First-principles data

crystal, case, method, remark, (+1/0) charge transition level above the VBM of amorphous In₂O₃ [eV]
oxygen vacancy (V_O) close to the interface between amorphous HfO₂ and amorphous In₂O₃, "in the amorphous In₂O₃, 6.5 Å away from interface 1", HSE06, one site in one model; one charge is only metastable; the glass itself may hold the carrier; this method missed its lab check, 2.47